Computed values

Compound  System  Theory  Remark  log₁₀ of the reaction probability per gas-surface collision at 300 °C, without blocking by the layer
HCOOH* dissociation to COOH* + H* on PF3/Ir(111) with 2.9 PF3 species/nm²  supercell area of 1.03 nm²  harmonic transition-state theory on rev-vdW-DF2  this method missed its lab check on clean surfaces' barriers; any barrier to entering the layer is left out  -2.8
elementary step HCOOH* → CHOH* + O* on the Ru(10-15) surface precovered by 1.2 chd nm⁻²  1.69 nm² cell, chd: 1,3-cyclohexadiene  harmonic transition-state theory on r²SCAN+rVV10//rev-vdW-DF2  the same calculation in rev-vdW-DF2 missed its lab check on clean surfaces' barriers; any barrier to entering the layer is left out  0.0